With r²SCAN+rVV10, we obtain for tetragonal NdCuSb₂ (#129) a crystal density of 7.87 g/cm^3, a decomposition energy (negative if stable) of -8 meV atom⁻¹ and a DOS at the Fermi level of 0.29 per eV per atom.
Calculations on monoclinic CaB₂O₄ (#15) with r²SCAN yield a crystal density of 2.72 g/cm^3, a decomposition energy (negative if stable) of 20 meV atom⁻¹ and a cohesive energy of 6.57 eV/atom. As measured, CaB2O4 (calciborite, Pccn) has a density of 2.88 g/cm³ (directly measured, natural mineral).
With r²SCAN, we obtain for rhombohedral SrNpS₂ (#166) a crystal density of 6.48 g/cm^3, a decomposition energy (negative if stable) of 93 meV atom⁻¹, a cohesive energy of 5.19 eV/atom and a DOS at the Fermi level of 0.46 per eV per atom.
Calculations on monoclinic CoMn₇O₁₂ (#15) with r²SCAN+U yield a crystal density of 5.04 g/cm^3 and a decomposition energy (negative if stable) of 6 meV atom⁻¹.
With r²SCAN+rVV10, we obtain for triclinic NaNi₂GeO₆ (#1) a crystal density of 4.46 g/cm^3, a decomposition energy (negative if stable) of 19 meV atom⁻¹ and a cohesive energy of 4.67 eV/atom.
Calculations on monoclinic K₄As₄O₉ (#6) with r²SCAN yield a crystal density of 3.21 g/cm^3, a decomposition energy (negative if stable) of 14 meV atom⁻¹ and a cohesive energy of 4.04 eV/atom.
With r²SCAN, we obtain for orthorhombic Ca₂MgP₂ (#26) a crystal density of 2.31 g/cm^3, a decomposition energy (negative if stable) of 99 meV atom⁻¹ and a cohesive energy of 3.68 eV/atom.
Calculations on MnSb (F-43m) with r²SCAN yield a crystal density of 4.92 g/cm^3, a cohesive energy of 2.80 eV/atom and a DOS at the Fermi level of 0.364 per eV per atom. Measurements on MnSb (hexagonal, P63/mmc) find a density of 6.9 g/cm³ (298 K).